Simulation summary

PBEsol gives ordered Hf0.5Ti0.5Se2 (space group P2_1/m, monoclinic) a compression modulus of 71 GPa.
r2SCAN predicts that ordered Hf0.5Zr0.5C (space group R-3m, rhombohedral) has an electronic density of states near the Fermi level (within about 0.2 eV) of 0.124 states/eV per atom.
GLLB-SC gives Pb2TiHfO6 (space group P4/mmm) (at 4 GPa) (remark: doubtful) an electron band mass of 0.95 m_0.
PBEsol gives BrCuHLi (space group P3m1, trigonal) (remark: doubtful) a hole effective mass mh* harmonically averaged over directions of 0.716 m_0.
r2SCAN+rVV10 predicts that YPbPI2 (space group P-6m2) (at 6 GPa) has a lattice constant a of 4.313 Å, a c-axis lattice parameter of 10.75 Å, a theoretical density of 5.571 g/cm^3 and an average nearest-neighbor distance ⟨dNN⟩ of 2.926 Å.
PBE+D3(BJ) gives ClMg2P (space group R3m, rhombohedral) (remark: doubtful: the gap is so narrow that the bands may be inverted) a hole effective mass mh* harmonically averaged over directions of 0.359 m_0.
PBE gives NbO4Ti (space group Cmmm, orthorhombic) (remark: without LO-TO splitting) a highest-frequency Γ mode without LO–TO splitting of 630 cm^-1.
GFN1-xTB (tight binding) predicts that W2MoReS8 (space group P-6m2) (at 1.5 GPa) (remark: doubtful: it relaxed to a cell whose proportions differ from the given one's by over 8%) has a volume per atom of 16.8 Å³ per atom.
PBEsol predicts that HfTiO4 (space group C2) (+1% biaxial strain in the (001) plane) has a ΔE vs. the undeformed cell of 1.640 meV per atom and an average in-plane stress (tensile positive) of 2.192 GPa.
r2SCAN+rVV10 gives ReSnTe4 (space group P3m1, trigonal) (remark: doubtful: it includes the strain energy of another functional's geometry) a ΔHf of 0.13 eV atom⁻¹.
PBE gives bcc Fe (space group Im-3m) a net magnetization of 2.09 μ_B/atom. In experiments on Fe (Im-3m), the saturation moment per atom is 2.22 μB (bulk).
SevenNet-l3i5 (machine-learned potential) predicts that N6TiZr5 (space group P-3m1, trigonal) has a lowest zone-centre optic mode frequency (negative when imaginary) of 84.17 cm^-1.
PBEsol gives B2FeNi (space group P2_1/m, monoclinic) ([001] axis strained by +1.6%, remaining dimensions unchanged) an electronic density of states near the Fermi level (within about 0.2 eV) of 0.454 states/eV per atom, a ΔE vs. the undeformed cell of 2.378 meV per atom and a σ_uniaxial (tensile > 0) of 5.578 GPa.
PBE predicts that Hf3P2S3 (space group P-62m, hexagonal) (-4.5% biaxial strain in (0001), no Poisson relaxation) has an electronic density of states near the Fermi level (within about 0.2 eV) of 0.173 states/eV per atom, a ΔE vs. the undeformed cell of 95.23 meV per atom and an average in-plane stress (tensile positive) of -19.07 GPa.
r2SCAN+D3(BJ) gives CdMg2O6Zn3 (space group Cm, monoclinic) (uniaxial [001] strain of -2.25%) an electron band mass of 0.25 m_0.
PET-OMat-S (machine-learned potential) predicts that GST-124 (space group I-4m2, tetragonal) has a volume per atom of 32.4 Å³ per atom.
PBEsol predicts that Ba2O6PbTi (space group Fm-3m, cubic) (remark: without LO-TO splitting) has a highest-frequency Γ mode without LO–TO splitting of 721 cm^-1.
PBE+D3(BJ) gives ordered Al0.5In0.5P (space group P-3m1, trigonal) a volume per atom of 21.5 Å³ per atom.
r2SCAN gives lead zirconium oxide (space group Cmcm, orthorhombic) (uniaxial [100] strain of +0.8%) a maximum first-shell bond length around lead of 2.711 Å and a mean transverse strain ε_trans of -0.183 %.
PET-MAD-S 1.6 (machine-learned potential) gives a sheet of ZrSSe an average in-plane Young's modulus Y2D of 69.95 N/m.
PBEsol gives tantalum(V) oxide (space group Cmmm, orthorhombic) (-3.6% biaxial strain in (001), no Poisson relaxation) an average nearest-neighbor distance ⟨dNN⟩ of 1.887 Å, a shortest bond length from Ta to its first coordination sphere of 1.839 Å and a maximum first-shell bond length around tantalum of 2.118 Å.
PBE gives CrFePt2 (space group Pmmm, orthorhombic) a volume per atom of 14.1 Å³ per atom.
HSE06@PBE gives a sheet of ZnBi2Te4 (+3.6% biaxial strain in its plane) an IP of 5.51 eV.
MACE-MPA-0+D3(BJ) (machine-learned potential) predicts that AlGaIn2O6 (space group R3, rhombohedral) has a compression modulus of 174 GPa.
rSCAN predicts that zinc-blende Si0.5Sn0.5 (uniaxial [111] strain of -1%) has a volume per atom of 27.2 Å³ per atom.
PBEsol predicts that TiW (space group Pmmn, orthorhombic) has an electronic density of states near the Fermi level (within about 0.2 eV) of 1.275 states/eV per atom.
GFN1-xTB (tight binding) gives C7Si6Sn (space group R3m, rhombohedral) (uniaxial [11-20] strain of +1.5%) a hole effective mass mh* harmonically averaged over directions of 1.703 m_0.
r2SCAN+D3(BJ) predicts that In8S3Se4Te (space group P3m1, trigonal) has a lattice constant a of 4.005 Å, a c-axis lattice parameter of 33.59 Å, a theoretical density of 5.191 g/cm^3 and an average nearest-neighbor distance ⟨dNN⟩ of 2.625 Å.
rVV10 predicts that TaN (space group P-62m) (+3% biaxial strain in the (0001) plane, other dimensions held) has a computed energy band gap of 0.00 eV. In experiments on unstrained TaN (ε, hexagonal, P-62m), the band gap is 0 eV (a metal, no gap).
LAK predicts that LiNbO3-type FeInO3 (remark: not the ground state; doubtful: it includes the strain energy of another functional's geometry) has a ΔHf of -1.87 eV atom⁻¹.
PBE predicts that ordered Ta0.5Nb0.5C (space group P4/mmm, tetragonal) (ε_biax = +1.5% in the (110) plane) has an electronic density of states near the Fermi level (within about 0.2 eV) of 0.336 states/eV per atom and an average Fermi velocity of 8.600 10⁵ m/s.
MACE-MPA-0 (machine-learned potential) predicts that C4Cr3Hf3 (space group P3m1, trigonal) has a ΔHf of -0.32 eV atom⁻¹.